DFT results

compound	symmetry	case	theory	net moment [μB per atom]
cubic MnCuCoAl	F4̄3m	-	r2SCAN	1.3
cubic SrCu₃Ge₄O₁₂	Im3̄	at the lattice parameters of SrCu₃Sn₄O₁₂	PBEsol	0.1
rutile VO2	P42/mnm	+3% shear strain between [001] and [100]	r2SCAN+D3(BJ)	0.3
tetragonal Mn₂Ti₂CSi₂	I4/mmm	at the lattice parameters of Mn₂Zr₂CSi₂	HSE06	1.1
SrCuMnGe2	I-4m2	+2% uniaxial strain along [001]	LDA	0.5
tetragonal SmScSi	I4/mmm	at the lattice parameters of LuScSi	r2SCAN	2.1
trigonal Co₃Pt₂	P3̄m1	-	SOGGA11	1.1
orthorhombic Fe₂CoNi₄	Imm2	-	HSE06	1.6